With ωB97X-D3(BJ), we obtain for gaseous HfCl4(AsH3) (name: (arsine)tetrachlorohafnium) a largest Cl-Hf-Cl angle of 117 degrees.

Calculations on the reaction O(surface) + 1/2 S2(g) → S(surface) + 1/2 O2(g) on rearranged form of bare monoclinic HfO2(001), after replacing 8.5 O per nm² by S (1.05 nm² cell) with r2SCAN+rVV10 (remark: not checked against measurements; a rebuilt layer, which a real surface needn't reach) yield a mean reaction energy (from zero up to this coverage) of 1.89 eV.

Calculations on the band of the up-and-down vibration of H bonded to three Ru (mixed with the rock of CH3 bonded to O; one mode per cell) at the reacting site before the step OMe* + H* → MeOH (earlier: MeOH dissociates at a bond to H) on pristine Ru(0001) (cell covering 1.0 square nanometres) with r2SCAN+rVV10 yield a share of the named motion in the band of 58 %.

With r²SCAN, we obtain for an O atom (bonded to 1 In and 2 Ga; 2.81 Å from the defect) at interstitial H (charge -1; as a hydroxyl; nearest metals Ga at 2.5 Å, Ga at 2.6 Å, Zn at 2.6 Å, In at 2.8 Å and Ga at 2.8 Å) in amorphous In-Ga-Zn oxide (In:Ga:Zn = 1:2:1) (remark: not checked against measurements; a learned potential made the glass; it may ionize in a larger cell; metals trap two of the electrons, and in HSE06 such forms are almost never as stable as charge +1; without the cell's charged background, about 0.2 eV higher per unit of positive charge; with the core hole its sign may differ) an initial-state O 1s binding-energy shift (relative to its element's mean in the defect-free film) of -0.34 eV and an initial-state O 1s binding-energy shift (relative to the same atom without the defect) of -0.20 eV.

With optB88-vdW//rev-vdW-DF2, we obtain for AlBr2(ads) → AlBr(ads) + Br(ads) on Al3Sc(111) with mixed Al/Sc termination (remark: the same calculation in rev-vdW-DF2 missed its lab check) an activation barrier from the adsorbed reactant of 0.13 eV.

With PBE0-D3(BJ) on r2SCAN+rVV10 geometries, we obtain for the reaction Si-N + H2O → Si-OH + H-N of one molecule with one Si-N bond in hydrogenated a-SiCN containing 39 atom % H (Si36N22C28H54 supercell) (at one 1.79 Å bond selected for low product energy, attacked Si coordinated by 4 N, leaving N by 3 Si, Si–N–Si angles of 112° and 127° to the breaking bond) (remark: the same calculation in r2SCAN+rVV10 missed its lab check on reaction energies; the glass is a bond-switching model) a reaction energy (from the free gas and the empty glass, negative if favourable) of -1.64 eV.

Calculations on the gas-phase dissociative electron attachment e⁻ + InCl2(NMe2) → InCl(NMe2) + Cl⁻ with ωB97M-V//ωB97X-D3(BJ) (remark: not checked against measurements) yield a thermochemical threshold energy at 0 K of 0.15 eV.

With B2GP-PLYP-D3(BJ)//ωB97X-D3(BJ), we obtain for the gas-phase dissociative ionization e⁻ + Y(tBu)Cl2 → YCl2 + tBu⁺ + 2 e⁻ (remark: not checked against measurements) a thermochemical threshold energy at 0 K of 9.19 eV.

With r2SCAN ΔSCF, we obtain for a Ga atom (neighbours O at 1.89, 1.90, 1.94 and 2.08 Å; H at 1.64 Å; nearest metal Zn at 2.76 Å; 1.64 Å from the defect) at interstitial H (charge -1; as H on metal; nearest metals Ga at 1.6 Å, Zn at 1.9 Å, Ga at 2.5 Å, Zn at 3.2 Å and Zn at 3.5 Å) in a-InGaZnO (In:Ga:Zn = 1:3:6) (remark: not checked against measurements; a learned potential made the glass; usually not the lowest form at this charge; without the cell's charged background, about 0.2 eV higher per unit of positive charge) a core-level Ga 2p binding-energy shift (relative to its element's mean in the defect-free film) of -0.49 eV.

Calculations on an ordered monolayer of the carboxylic acid C9H18O2 (R-COOH → RCOO* + ½ H2, R = octyl) on clean cobalt (0001) surface (3.81 molecules per square nanometre, with 1 in the computational cell) with optB88-vdW on rev-vdW-DF2 geometries (remark: not checked against measurements; uncertain by about 0.2 μB) yield a change in the ferromagnetic slab's spin moment on coating of -0.1 μB per molecule.

Calculations on an isolated neutral Sc–Kr atom pair (lowest-energy electronic solution found, vs. two non-interacting atoms) with scalar-relativistic Hartree-Fock (remark: not checked against measurements) yield an interaction energy (3.25 Å apart) of 0.356 eV and an interaction energy (3.5 Å apart) of 0.240 eV.

With ωB97M(2)//PBE0-D3(BJ), we obtain for the gas-phase reaction SeCl2 → SeCl + Cl a bond dissociation enthalpy at 298 K of 242.2 kJ/mol.

Calculations on WF6 adsorbed on a full inhibitor layer of acetic acid (bound by AcOH → C2H3O2* + ½ H2; 5.6 per nm²) on pristine TiN(100) (cell footprint 1.78 nm²) with transition-state theory on r2SCAN+rVV10 (remark: not checked against measurements; its electronic state is in doubt; the adsorbed precursor is ionized, so this holds only at about one per cell; with estimated vibrations) yield a Arrhenius activation energy of molecular desorption (400 °C) of 0.91 eV, a log10 of the prefactor of molecular desorption in s⁻¹ (400 °C) of 15.5, a log10 of the rate constant of molecular desorption in s⁻¹ (250 °C) of 6.7, a log10 of the rate constant of molecular desorption in s⁻¹ (400 °C) of 8.7 and a log10 of the rate constant of molecular desorption in s⁻¹ (550 °C) of 9.9.

Calculations on the reaction Zr-O + NH3 → Zr-NH2 + H-O of one molecule with one Zr-O bond in amorphous ZrO2 (at one 2.02 Å bond picked as typical, with the attacked Zr bonded to 7 O, and the leaving O to 3 Zr at angles of 107° and 145° to the bond, at the transition state) with r2SCAN+rVV10 (remark: a learned potential made the glass; other bonds change too; the attacked bond doesn't fully break) yield a Bader charge of the attacked Zr of 2.64 e, a Bader charge of the leaving O of -1.27 e, a Bader charge of the molecule's N of -1.44 e and a Bader charge of the transferred H of 0.57 e.

Calculations on adsorbed CH3CH2CH3 on the Si-terminated (011) facet of PtSi (axes chosen so that b < a < c) with r2SCAN+rVV10//rev-vdW-DF2 (remark: the same calculation in rev-vdW-DF2 missed its lab check on binding energies) yield a harmonic free energy of adsorption at 10 Pa (200 °C) of 0.72 eV, a harmonic free energy of adsorption at 10 Pa (300 °C) of 0.93 eV and a harmonic free energy of adsorption at 10 Pa (400 °C) of 1.13 eV.

With LAK on r2SCAN geometries, we obtain for an H atom (of a hydroxyl; nearest O at 0.969 and 2.36 Å; its O has In at 2.19 Å (which has 5 O), In at 2.48 Å (6 O), In at 2.56 Å (6 O)) at interstitial H (charge +1; as a hydroxyl; nearest metals Zn at 2.3 Å, Zn at 2.5 Å, In at 2.6 Å, Zn at 2.9 Å and In at 2.9 Å) in non-crystalline In-Zn oxide of metal composition In:Zn = 1:1 (remark: such values missed their lab check, which had only other elements; a learned potential made the glass) a quadrupole coupling C_Q of ²H of 0.295 MHz and a field-gradient asymmetry η of 0.04.

With HSE06 + transition-state theory with r2SCAN prefactors, we obtain for interstitial H in a-InGaZnO4 cooled at a rate of 270 K ps⁻¹ (remark: a learned potential made the glass; the activation energy is too high, to judge by measurements) a standard deviation over samples of the activation energy of the defect's diffusivity (charge +1, 100 to 400 °C) of 0.20 eV.

Calculations on SiF3–OSi(OH)3 + H2O (aqueous Si–O cleavage, SiO2 cluster model) (in neat water with 3 additional explicit waters, associative route) with LC-ωPBE-D3(BJ)/SMD//B3LYP-D4 (remark: this method missed its lab check) yield a Gibbs energy of the reactant complex relative to the separated reactants (25 °C) of 11.5 kJ/mol, a Gibbs energy of the first transition state relative to the separated reactants (Si-O forms, 25 °C) of 22.5 kJ/mol, a Gibbs energy of the first intermediate relative to the separated reactants (adduct, 25 °C) of 6.6 kJ/mol, a Gibbs energy of the second intermediate relative to the separated reactants (adduct, 25 °C) of 4.2 kJ/mol, a Gibbs energy of the third transition state relative to the separated reactants (H transfer, 25 °C) of 26.6 kJ/mol and a Gibbs energy of the third intermediate relative to the separated reactants (adduct, 25 °C) of 27.0 kJ/mol.

With RPBE, we obtain for F in bcc W at the Σ = 3 symmetric tilt boundary, GB plane (112), rotation axis [1-10] (0.74 nm² per solute atom) (remark: the same calculation in r2SCAN missed its lab check) a segregation energy from a substitutional site in bulk W (negative if bound) (most stable site) of -1.04 eV.

With r2SCAN on HSE06 geometries, we obtain for the hydrogen-fluorine pair (H_i–F_O) in Si2N2O (disilicon dinitride oxide) (Cmc21, no. 36) (charge -1, spin 1/2, about Cs symmetry, nucleus: Si with 1 O at 1.64 Å and 3 N at 1.72 to 1.73 Å, 3.07 Å from the atom with the most spin, mean of 2 alike) (remark: this charge is never the stable one; the isotropic part lacks core polarization) an isotropic ²⁹Si hyperfine coupling a of -23.8 MHz and an axial ²⁹Si hyperfine coupling b (A∥ = a + 2b) of -1.40 MHz.

With RPBE, we obtain for N at the Σ5 (001) twist grain boundary in fcc Cu (one solute atom per 0.64 nm²) (remark: only its sign in r2SCAN was checked against measurements) a Rice-Wang change in the work of separation per solute atom (negative if embrittling) (solute at its most stable site on either fracture surface) of -0.94 eV.

Calculations on an oxygen atom occupying a nitrogen lattice site in β-trisilicon tetranitride (charge -2, spin 1/2, on the N site with 3 Si at a mean 1.74 Å, about C1 symmetry, nucleus: Si with 4 N at 1.73 to 1.74 Å, 3.1 Å from the atom with the most spin) with r2SCAN on HSE06 geometries (remark: this charge is never the stable one) yield a net spin on the atom (in its Voronoi cell) of 0.017 electrons.

With rev-vdW-DF2//r2SCAN+rVV10, we obtain for the reaction O-ZrCl3* + H → O-ZrCl2* + HCl (ligand's removal by a hydrogen atom; following O-H* + ZrCl4 → O-ZrCl3* + HCl; the grafted Zr is bonded to one O and one OH of the surface) on α-cristobalite SiO2(101) slab with 4.9 single Si–OH groups per square nanometer of surface (calculated in a cell of 1.63 square nanometers) (remark: not checked against measurements) a reaction energy (from the separated reactants to the separated products) of 0.36 eV, a reaction energy (from the separated reactants to the adsorbed products, before desorption) of -0.19 eV and a desorption energy of the gaseous product of 0.55 eV.

With PBE0-D3(BJ)//ωB97X-D3(BJ), we obtain for the gas-phase dissociative electron attachment e⁻ + Ir(SiH3)(CO)2 → Ir(CO)2⁻ + SiH3 (remark: not checked against measurements) a thermochemical threshold energy at 0 K of 0.77 eV.